Q: What does r2SCAN+U give for Ni31GeO32 in Pm-3m?
A: The largest atomic moment is 1.66 μB, the magnetisation is 0.04 T and the lead of parallel spins over the best other order is -102 meV per magnetic atom.

Task: estimate the r²SCAN result for OsSi2P4 in P21.
Answer: density 5.36 g/cm³, energy above competing phases 37 meV/atom and cohesive energy 4.80 eV/atom